amorphous SiO2 with 4.1 OH per nm², tris(acetylacetonato)ruthenium adsorbed on a full inhibitor layer of acetic acid (bound by AcOH + OH* → C2H3O2* + H2O; 3.4 per nm²), less one molecule per cell,, 1.45 nm² cell
functional: transition-state theory on r2SCAN+rVV10
remark: not checked against measurements; crowded by its periodic images; one patch of a glass that a learned potential made; the slab has a lower form; with estimated vibrations
activation energy of non-dissociative desorption at 250 °C (Arrhenius): 1.10 eV
log10 of the attempt frequency for molecular desorption in s⁻¹ at 250 °C: 19.3
base-10 logarithm of the rate constant for desorption of the intact molecule in s⁻¹ at 150 °C: 6.2
base-10 logarithm of the rate constant for desorption of the intact molecule in s⁻¹ at 250 °C: 8.7
base-10 logarithm of the rate constant for desorption of the intact molecule in s⁻¹ at 350 °C: 10.4

amorphous InGaZnO4 (cooled at 3 K/ps), O atom (neighbours Ga at 1.92 Å (which has 5 O), Zn at 1.97 Å (3 O), In at 2.30 Å (5 O), In at 2.37 Å (6 O); 3.67 Å from the defect) at an O vacancy (charge +2; the missing O was bonded to 1 In, 1 Ga and 1 Zn; nearest metals Zn at 2.3 Å, Zn at 2.8 Å, Ga at 3.0 Å, Ga at 3.0 Å and In at 3.2 Å)
functional: r2SCAN
remark: not checked against measurements; a learned potential made the glass; without the cell's charged background, about 0.2 eV higher per unit of positive charge; with the core hole its sign may differ
O 1s XPS binding energy shift (initial-state approximation) referenced to the mean of all O sites in the defect-free film: 0.78 eV
O 1s binding energy shift in the initial-state approximation, relative to the same atom without the defect: 0.75 eV